Calculated properties

Calculations on the band of the antisymmetric C-H stretch of CH3 bonded to N (the higher in wavenumber of 2 such; one mode per cell) at the reacting site after the step O-HfCl3* + MeNH2 → O-HfCl2(NHMe)* + HCl (earlier: HfCl4 binds at O-H and loses Cl as HCl) on SiO2(101) (α-cristobalite, 4.9 single silanols/nm²) (1.6 nm² supercell) with rev-vdW-DF2 (remark: such values missed their lab check in r2SCAN+rVV10; the product may have lower forms) yield a harmonic wavenumber of 3032 cm-1.